| compound | space group | system | theory | remark | result |
|---|---|---|---|---|---|
| hexagonal Mg14CrGa | P-6m2 | Ga_i^{0} defect, periodic cell with 32 atoms | r²SCAN | - | D(E) averaged from about 0.4 eV below to about 0.4 eV above EF 0.356 states/eV per atom; spin polarisation near the Fermi level -5.14 %; maximum atom-resolved spin moment 4.030 Bohr magnetons |
| monoclinic Ca3Ni7B2 | C2/m | Co_Ni defect (12-fold site), 1/21 substitution | N12 | - | D(E) averaged from about 0.4 eV below to about 0.4 eV above EF 0.467 states/eV per atom |
| SrZn | Pnma | - | PBEsol | - | D(E) averaged from about 0.4 eV below to about 0.4 eV above EF 0.903 states/eV per atom |
| tetragonal VW2B2 | P4/mbm | - | r²SCAN | - | D(E) averaged from about 0.4 eV below to about 0.4 eV above EF 0.419 states/eV per atom |
| rhombohedral Y2Ru3Co | R-3m | Hf_Y defect, doped with 12.5% hafnium | PBEsol | - | D(E) averaged from about 0.4 eV below to about 0.4 eV above EF 1.108 states/eV per atom; spin polarisation near the Fermi level -14.23 %; total spin magnetic moment of the cell 1.73 Bohr magnetons; maximum atom-resolved spin moment 0.738 Bohr magnetons |
| hexagonal LaPdNi3B | P6/mmm | Co_Ni defect, 1/18 substitution | LDA | - | D(E) averaged from about 0.4 eV below to about 0.4 eV above EF 0.454 states/eV per atom |
| tetragonal ordered In0.625Ga0.375Te | I4/mmm | V_In^{0} defect (site 2 of 2), periodic cell with 32 atoms | r²SCAN | - | D(E) averaged from about 0.4 eV below to about 0.4 eV above EF 0.370 states/eV per atom |
| tI32-BaGe3 | - | - | PBEsol | - | D(E) averaged from about 0.4 eV below to about 0.4 eV above EF 0.405 states/eV per atom |
| tetragonal Sc4ZrCu | P4/mmm | - | mTASK | - | D(E) averaged from about 0.4 eV below to about 0.4 eV above EF 0.960 states/eV per atom |
| Fe3Ir | Fm-3m | neutral Ir vacancy, 32-atom cell | r2SCAN+rVV10 | - | D(E) averaged from about 0.4 eV below to about 0.4 eV above EF 0.538 states/eV per atom; spin polarisation near the Fermi level -35.00 %; total spin magnetic moment of the cell 74.97 Bohr magnetons; maximum atom-resolved spin moment 3.140 Bohr magnetons |
| triclinic Y6SnP2S3 | P-1 | H_i^{0} defect, periodic cell with 36 atoms | r²SCAN | - | D(E) averaged from about 0.4 eV below to about 0.4 eV above EF 0.292 states/eV per atom |
| Sc5Co | P-1 | - | OFR2 | - | D(E) averaged from about 0.4 eV below to about 0.4 eV above EF 1.231 states/eV per atom |
| trigonal LaRh2P2 | P3221 | Rh_P^{0} defect, periodic cell with 30 atoms | r2SCAN+SOC | - | D(E) averaged from about 0.4 eV below to about 0.4 eV above EF 0.447 states/eV per atom |
| trigonal MgLaRu | P31m | - | PBEsol | - | D(E) averaged from about 0.4 eV below to about 0.4 eV above EF 0.581 states/eV per atom |
| tetragonal LaCu2Sb2Se2O4 | I4/mmm | Au_Cu defect, 1/8 substitution | rVV10 | - | D(E) averaged from about 0.4 eV below to about 0.4 eV above EF 0.297 states/eV per atom |
| CaY2Al9 | R-3m | W substituting for Ca, 1 in 4 | r2SCAN+SOC | - | D(E) averaged from about 0.4 eV below to about 0.4 eV above EF 0.452 states/eV per atom |
| trigonal HfTa2NbN4 | P3m1 | Hf_Nb^{0} defect, periodic cell with 32 atoms | HSE06 | - | D(E) averaged from about 0.4 eV below to about 0.4 eV above EF 0.159 states/eV per atom |
| orthorhombic Sc2Ti6AsP3 | Amm2 | - | PBEsol | - | D(E) averaged from about 0.4 eV below to about 0.4 eV above EF 0.757 states/eV per atom; energy relative to the composition-weighted average of ScTi3As2 and ScTi3P2 in their I4mm forms 2.924 meV per atom |
| Si2C | I-4m2 | neutral Si vacancy (next to 4 C), 54-atom cell | v2-sregTM | - | D(E) averaged from about 0.4 eV below to about 0.4 eV above EF 0.171 states/eV per atom |
| cubic TiCr2 | Fd-3m | Si_Cr defect, 1/16 substitution | PBEsol | - | D(E) averaged from about 0.4 eV below to about 0.4 eV above EF 0.822 states/eV per atom |
| tetragonal VTa2NbC4 | I-4m2 | neutral vanadium-on-Ta antisite (site 1 of 2), periodic cell with 32 atoms | LDA | - | D(E) averaged from about 0.4 eV below to about 0.4 eV above EF 0.430 states/eV per atom |
| hcp cobalt metal | - | Ti_Co defect, doped with 6.25% titanium | r²SCAN | doubtful | D(E) averaged from about 0.4 eV below to about 0.4 eV above EF 0.834 states/eV per atom; spin polarisation near the Fermi level -62.05 %; total spin magnetic moment of the cell 24.16 Bohr magnetons; maximum atom-resolved spin moment 1.869 Bohr magnetons |
| orthorhombic Ca5Si2Bi | Fmmm | Ca_i^{0} defect, periodic cell with 32 atoms | r²SCAN | doubtful: the average over energy may be far from the value at the Fermi level itself, and can even change the other way | D(E) averaged from about 0.4 eV below to about 0.4 eV above EF 0.393 states/eV per atom |
| La4CoPd3Ge4N4 | I-42m | - | PBEsol | - | D(E) averaged from about 0.4 eV below to about 0.4 eV above EF 0.381 states/eV per atom; energy relative to the composition-weighted average of LaPdGeN and LaCoGeN in their P4/nmm forms 0.596 meV per atom |